First-principles data

monoclinic Li2Sr2Mg2SiTe3 (space group Pm) by DD-r2SCANH with spin-orbit coupling -> calculated bandgap energy 1.8 eV
Na3AgSn2S6 (space group C2/m) by the study of doping limits (r2SCAN+rVV10, against HSE06's band edges) -> p-type doping limit above the VBM 0.43 eV, n-type doping limit (E_CBM − E_F) 0.51 eV, larger of the n-type and p-type doping limits 0.51 eV
orthorhombic BaBeHF3 (space group Pnma), (0 0 1) surface by DFT-r2SCAN -> surface energy σ 0.4 J/m^2
orthorhombic Ba6Ca2HgSe3O18 (space group Immm) by DFT-HSE06 -> volume 14 Å^3/atom